DFT results

Q: What does r2SCAN give for a V(Ag)⁰ center (site 2 of 3) in Ag5Al [#65] (supercell of 36 atoms)?
A: The average outward movement of the atoms coordinating the defect site is -0.041 Å and the maximum host-atom displacement Δr_max is 0.177 Å.

Q: What does HSE06 give for a Ga(Si) center in V4SiSb2 [#15] (substituted fraction x = 1/4)?
A: The electronic density of states near the Fermi level (within about 0.4 eV) is 0.525 states/eV per atom.

Task: estimate the HSE06+D3 result for HfSeHI [#160].
Answer: volume 20 Å3/atom

Q: What does r²SCAN+D3(BJ)+SOC give for BaGa2Ge2 [#63] (remark: doubtful: it includes the strain energy of another functional's geometry)?
A: The ΔEf is -0.5 eV/atom.

Task: estimate the PET-OMat-S (machine-learned potential) result for Rb3K3Cd6AsP5 [#157].
Answer: incompressibility 27 GPa

Task: estimate the HSE06 result for a Cd3Zn2S2Te3(11-20) slab [#160] (4.3 Å thick film).
Answer: mean distance to the closest neighbouring atom 2.503 Å, distance between the top and bottom atomic planes of the slab 3.134 Å and smallest interatomic separation 2.262 Å

Q: What does PBEsol give for LaYRu4 [#216]?
A: The electronic density of states near the Fermi level (within about 0.4 eV) is 1.380 states/eV per atom.

Q: What does SevenNet-l3i5 (machine-learned potential) give for a Hg(Ga) center in TaPd9Ga2 [#123] (substituted fraction x = 1/8)?
A: The ΔE_sub is 1.3 eV.

Q: What does HSE06 give for a V(Ga)⁰ center (site 2 of 5) in Ga5Al3P5As3 [#1] (32-atom supercell, referenced to the pure elements) (remark: doubtful: it includes the strain energy of another functional's geometry)?
A: The defect formation enthalpy ΔHf is 3.1 eV.

Q: What does HSE06 give for Sr substituting for Ba (6-fold site) in Ba2TiO4 [P21/c] (1 in 8)?
A: The unit-cell edge length a is 6.143 Å, the b lattice parameter is 7.634 Å, the c is 11.84 Å, the avg. dopant–NN distance (6 neighbors) is 2.704 Å and the relative variation of the volume per atom is -1.094 %.

Q: What does r2SCAN give for a V(Si)⁰ center (next to 3 Ti and 3 W) in WTi5C4Si2 [#156] (48-atom supercell, referenced to the pure elements) (remark: doubtful)?
A: The defect formation enthalpy ΔHf is 1.8 eV.

Q: What does PET-OMat-S (machine-learned potential) give for a SrCuAs(11-20) slab [#187] (4.2 Å thick film)?
A: The specific surface energy is 0.8 J m-2.

Task: estimate the LDA result for a TiVRuSn(110) slab [#216] (6.7 Å thick film).
Answer: magnetization M 0.5 Bohr magnetons per atom

Q: What does HSE06 give for a BaPtAl2(11-20) slab [#160] (8.7 Å thick film) (remark: doubtful: it includes the strain energy of another functional's geometry)?
A: The specific surface energy is 0.8 J m-2.

Q: What does r²SCAN+SOC give for a Pd2AuCu2(001) slab [#12] (8.6 Å thick film) (remark: doubtful: it includes the strain energy of another functional's geometry)?
A: The specific surface energy is 1.7 J m-2.

Q: What does PBEsol give for a RbLi2F3(100) slab [#71] (9.6 Å thick film)?
A: The specific surface energy is 0.4 J m-2.

Task: estimate the PBEsol result for a thin (001)-oriented layer of MgZrN2 (approximately 11 Å in thickness, {11-20}-oriented in the parent hexagonal frame, cadmium in place of the outermost magnesium).
Answer: mean distance to the closest neighbouring atom 2.082 Å, z_max − z_min of the atomic positions 9.521 Å and nearest-neighbor distance between a substituted site and the rest of the film 2.226 Å

Q: What does PET-OMat-S (machine-learned potential) give for V2NiSi2 [#12]?
A: The volume is 13 Å3/atom.

Q: What does SevenNet-l3i5 (machine-learned potential) give for Y2Cu2Ga [Cmmm]?
A: The volume is 20 Å3/atom.

Task: estimate the LDA result for GaAl2P3 [#4].
Answer: calculated max. energy gap near EF 1.635 eV and calculated energy of the lowest unoccupied state relative to the highest occupied state 1.635 eV

Q: What does PBEsol give for NiSnBi [#166]?
A: The C33 is 63.01 GPa, the C44 is 14.77 GPa, the Poisson's ratio νH in the Hill approximation is 0.353, the longitudinal wave velocity of the polycrystalline aggregate is 3.052 km/s, the speed of sound (shear waves, polycrystal) is 1.456 km/s and the ΘD (elastic) is 172.9 K.

Task: estimate the SG4 result for the (10-10) surface of Hf3IrAu2Al3 [P-62m] (11.6 Å film).
Answer: work function φ 3.6 eV

Task: estimate the PET-OMat-S (machine-learned potential) result for W6Mo3Cr3C7N5 [#1].
Answer: isotropic shear modulus μ (Hill approximation) 230.6 GPa, E_Hill 567.8 GPa, highest Gamma-point phonon wavenumber of the calculated cell 704.9 1/cm, mixing enthalpy with respect to P-62m W2MoCrN4 and P-62m W2MoCrC4 -34.88 meV atom⁻¹, Poisson's ratio νH in the Hill approximation 0.231 and longitudinal wave velocity of the polycrystalline aggregate 7.445 km/s

Task: estimate the AM05 result for Ta4CuTe4Se4 [I-4m2].
Answer: electronic density of states near the Fermi level (within about 0.4 eV) 0.669 states/eV per atom

Task: estimate the r2SCAN result for HfRh6Al5 [#65].
Answer: ΔEf -1.1 eV/atom

Task: estimate the r2SCAN result for a Mn(Ti) center in B2 TiRu (Mn doping level: 12.5%).
Answer: unit-cell edge length a 3.061 Å, avg. dopant–NN distance (8 neighbors) 2.668 Å and relative variation of the volume per atom -0.514 %

Task: estimate the r2SCAN result for ordered YP0.8Sb0.2 [#166].
Answer: electronic density of states near the Fermi level (within about 0.4 eV) 0.141 states/eV per atom

Q: What does TM give for an Ir(Pt) center (4-fold site) in Pd3Pt2NiGe3 [#6] (substituted fraction x = 1/8) (remark: doubtful: it includes the strain energy of another functional's geometry)?
A: The ΔE_sub is 0.6 eV.

Q: What does HSE06 give for GeS2-II?
A: The calculated bandgap energy is 3.9 eV.
Experiment gives GeS2 (amorphous, glass) an optical gap of 3.2 eV (approximate).

Q: What does PBEsol give for ZrNiSi [#139]?
A: The volume is 15 Å3/atom.

Task: estimate the r2SCAN result for Cs2Ti2TeSe3 [#1].
Answer: speed of sound (shear waves, polycrystal) 1.245 km/s and ΘD (elastic) 123.4 K

Q: What does SG4 give for a Ni(Al)⁰ center (next to 6 Al, 1 Ni, 3 Pt and 4 Ru) in Ru2PtNiAl4 [#166] (supercell of 32 atoms) (remark: doubtful: the average over energy may be far from the value at the Fermi level itself, and can even change the other way)?
A: The electronic density of states near the Fermi level (within about 0.4 eV) is 0.410 states/eV per atom.